Computed values

BaSr2Ti2O7 (I4/mmm) by GW (G0W0 from r²SCAN) -> calculated band-gap energy 3.7 eV
orthorhombic BaSrRhP (Amm2, #38) by HSE06 -> calculated band-gap energy 0.1 eV
TmBi (Fm-3m) by r²SCAN+rVV10 (remark: 4f levels left out) -> calculated band-gap energy 0.0 eV
tetragonal PaF4 (protactinium(IV) fluoride) (P-421c, #114) by HSE06 -> calculated band-gap energy 2.9 eV
tetragonal FrLiPo (P4/nmm, #129) by HSE06 -> calculated band-gap energy 1.9 eV
tetragonal Rb5O2Cl (I4/mcm, #140) by HSE06 -> calculated band-gap energy 2.4 eV
VO(PO4) (P4/n) by HSE06 -> calculated band-gap energy 3.6 eV
tetragonal TiGeO4 (I-4m2, #119) by HSE06 -> calculated band-gap energy 4.0 eV
monoclinic SrEu(OH)2I2 (Cm, #8) by HSE06 -> calculated band-gap energy 2.7 eV
Ca4Ru (Ibam) by r²SCAN+rVV10 -> calculated band-gap energy 0.0 eV
orthorhombic C17H12Mn2O5 (Pmn21, #31) by HSE06 -> calculated band-gap energy 3.2 eV
orthorhombic RbGd2CuSe4 (Cmcm, #63) by HSE06 -> calculated band-gap energy 1.7 eV